At the r2SCAN+rVV10 level, La4Sb2PSe in P2/m, #10 shows a R(450 nm) of 35 %, a R(550 nm) of 32 %, a R(633 nm) of 32 % and a R(650 nm) of 32 %.

At the DFT (r2SCAN) level, LaNi3Ga4 in P4/mmm, #123 shows a R(450 nm) of 48 %, a R(550 nm) of 55 %, a R(633 nm) of 61 % and a R(650 nm) of 62 %.

According to DFT (r2SCAN), BaMgGa4 in P6/mmm, #191 has a R(450 nm) of 63 %, a R(550 nm) of 61 %, a R(633 nm) of 62 % and a R(650 nm) of 62 %.

At the DFT (r2SCAN) level, Mg6PdCd2 in P-62m shows a R(450 nm) of 82 %, a R(550 nm) of 80 %, a R(633 nm) of 79 % and a R(650 nm) of 79 %.

At the r2SCAN+rVV10 level, La6SbAs3Se2 in C2/m, #12 shows a R(450 nm) of 30 %, a R(550 nm) of 30 %, a R(633 nm) of 29 % and a R(650 nm) of 28 %.

According to DFT (r2SCAN), HfTiPd in I4mm has a R(450 nm) of 57 %, a R(550 nm) of 61 %, a R(633 nm) of 61 % and a R(650 nm) of 63 %.

At the DFT (r2SCAN) level, MgRhSn3 in C2/m, #12 shows a R(450 nm) of 59 %, a R(550 nm) of 59 %, a R(633 nm) of 60 % and a R(650 nm) of 60 %.

At the DFT (r2SCAN) level, Mg6PdIn2 in P-62m shows a R(450 nm) of 78 %, a R(550 nm) of 77 %, a R(633 nm) of 80 % and a R(650 nm) of 81 %.

According to r2SCAN+rVV10, Tl3In2Br6 in C2/m, #12 has a R(450 nm) of 20 %, a R(550 nm) of 19 %, a R(633 nm) of 20 % and a R(650 nm) of 20 %.

At the DFT (r2SCAN) level, La3Ga2Si4 in C2/m, #12 shows a R(450 nm) of 42 %, a R(550 nm) of 50 %, a R(633 nm) of 53 % and a R(650 nm) of 54 %.

According to DFT (r2SCAN), Zr3Zn5 in Cmcm has a R(450 nm) of 47 %, a R(550 nm) of 47 %, a R(633 nm) of 54 % and a R(650 nm) of 56 %.

At the DFT (r2SCAN) level, RhIrGa4 in I4_1/amd, #141 shows a R(450 nm) of 48 %, a R(550 nm) of 56 %, a R(633 nm) of 67 % and a R(650 nm) of 71 %.

According to DFT (r2SCAN), Sc3Ru3Ge2B in P-62m has a R(450 nm) of 47 %, a R(550 nm) of 49 %, a R(633 nm) of 56 % and a R(650 nm) of 57 %.

According to DFT (r2SCAN), Y4RuIr in P2_1/c, #14 has a R(450 nm) of 48 %, a R(550 nm) of 50 %, a R(633 nm) of 53 % and a R(650 nm) of 53 %.

According to DFT (r2SCAN), ScPdGa4 in Cmcm has a R(450 nm) of 62 %, a R(550 nm) of 64 %, a R(633 nm) of 63 % and a R(650 nm) of 63 %.

At the DFT (r2SCAN) level, Ba2Pt6InAs in R-3m, #166 shows a R(450 nm) of 51 %, a R(550 nm) of 48 %, a R(633 nm) of 50 % and a R(650 nm) of 51 %.